DFT results

- CaTaNbCo3 [I4/mmm]: PET-OMat-S (machine-learned potential) bulk modulus B 113 GPa
- CsPbInCl6 [P312], +0.75% biaxial strain in the (0001) plane: DFT-PBEsol V/N 36.1 Å³ per atom
- Co3RuNb2 [R-3m], +1.5% isotropic strain within the (0001) plane: DFT-PBEsol mean density of states in a window of roughly ±0.2 eV centred on EF 1.552 states/eV per atom, strain-induced change in total energy 7.918 meV per atom, mean in-plane normal stress in the tension-positive convention 6.474 GPa
- TiTaO4 [P21/c]: DFT-r2SCAN magnetization M 0.17 μB/atom